amorphous indium gallium zinc oxide with an atomic ratio of In:Ga:Zn = 1:1:4, 12 In atoms, defect-free, quenched sample 6 by r2SCAN with semicore states (remark: such values missed their lab check, which had only other elements; a learned potential made the glass) -> site-averaged absolute value of C_Q for ¹¹⁵In (all In sites) 256 MHz, mean absolute value of C_Q (e²qQ/h) for ¹¹⁵In in the 7 InO5 polyhedra 242 MHz, mean absolute value of C_Q (e²qQ/h) for ¹¹⁵In in the 4 InO6 polyhedra 264 MHz
amorphous indium gallium zinc oxide with an atomic ratio of In:Ga:Zn = 2:1:3, defect-free by r2SCAN with semicore states (remark: such values missed their lab check, which had only other elements; a learned potential made the glass) -> ¹¹⁵In C_Q magnitude averaged over sites and over 7 quenched models 219 MHz, minimum over 7 quenched structures of the average absolute quadrupolar coupling C_Q for ¹¹⁵In 198 MHz, ¹¹⁵In ⟨abs(C_Q)⟩ (max over 7 quenched cells) 244 MHz, 1σ quench-to-quench scatter of the mean absolute C_Q of ¹¹⁵In (7 quenched samples) 15 MHz
amorphous In-Zn-O with In:Zn = 5:1, 60 In atoms, defect-free, quenched sample 7 by LAK on r2SCAN geometries (remark: such values missed their lab check, which had only other elements; a learned potential made the glass) -> site-averaged absolute value of C_Q for ¹¹⁵In (all In sites) 199 MHz, mean absolute value of C_Q (e²qQ/h) for ¹¹⁵In in the 30 InO5 polyhedra 202 MHz, mean absolute value of C_Q (e²qQ/h) for ¹¹⁵In in the 28 InO6 polyhedra 190 MHz
amorphous indium gallium zinc oxide with an atomic ratio of In:Ga:Zn = 10:1:1, 60 In atoms, defect-free, quenched sample 6 by r2SCAN with semicore states (remark: such values missed their lab check, which had only other elements; a learned potential made the glass) -> site-averaged absolute value of C_Q for ¹¹⁵In (all In sites) 228 MHz, mean absolute value of C_Q (e²qQ/h) for ¹¹⁵In in the 25 InO5 polyhedra 232 MHz, mean absolute value of C_Q (e²qQ/h) for ¹¹⁵In in the 32 InO6 polyhedra 221 MHz